DFT results

Pb3ZrSn2O9 [P-3m1]
functional: PBE
computed minimum vertical band gap: 2.689 eV

PdNi2 [P63/mmc]
functional: MEAM (force field)
frequency of the lowest Γ-point optical mode (negative values denote imaginary frequencies): 93.37 cm⁻¹

MgCd6O7 [C2/m]
functional: PBEsol
average nearest-neighbor distance at the 6-coordinate Cd site: 2.346 angstrom

CGeSi14 [P-42m]
functional: MACE-MPA-0 (machine-learned potential)
remark: without LO-TO splitting
top zone-centre optical mode: 452 cm⁻¹

MnPtNi6 [P4/mmm], external pressure of 5 GPa
functional: MACE-MPA-0 (machine-learned potential)
V/N: 11.5 Å3/atom

rock-salt HoP
functional: PBE
remark: not the ground state
net spin moment: 1.95 Bohr magnetons per atom

Ca2Zn3Si [R-3m]
functional: revPBE
density of states within about 0.2 eV of the Fermi energy: 0.471 states/eV per atom

m-HfO2, (001) plane strained biaxially by -1.5%
functional: PBEsol
remark: doubtful
hole effective mass (harmonic mean over directions): 3.041 m₀